Q: What does r2SCAN+rVV10 give for vacancy-ordered double perovskite Cs2TeI6?
A: The maximum phonon frequency is 180 cm⁻¹, the frequency of the uppermost LO branch as q → 0 is 179 cm⁻¹, the average phonon frequency ⟨ω⟩ is 66 cm⁻¹, the T_D derived from the average phonon frequency is 126 K, the maximum phonon gap is 37 cm⁻¹ and the ZPE is 12.2 meV atom⁻¹.